DFT results

* KLiPbO2 [C2/m]: r2SCAN+rVV10 theoretical minimum direct band gap with spin-orbit coupling 2.90 eV
* Ga2TeSe2 [I41md]: r2SCAN+rVV10 theoretical minimum direct band gap with spin-orbit coupling 1.95 eV
* TlBr3Cl [P1]: r2SCAN+rVV10 theoretical minimum direct band gap with spin-orbit coupling 1.32 eV
* PbSb2O6-type calcium metaantimonate [P-31m]: r2SCAN theoretical minimum direct band gap with spin-orbit coupling 4.02 eV